First-principles data

In on Al's site near the interface of Al2O3 on As-terminated In0.5Ga0.5As(001), 0.4 Å into the amorphous Al2O3 from interface 1, the upper As-terminated (001) face of In0.5Ga0.5As against Al2O3, at a site bonded to 4 O by r2SCAN meta-GGA (remark: one site in one model; the glass itself may hold the carrier; includes a wider rearrangement of the stack; not converged with the cell's size; the same calculation in HSE06 missed its lab check) → thermodynamic charge transition level ε(0/-2) referenced to the In0.5Ga0.5As valence band maximum 0.19 eV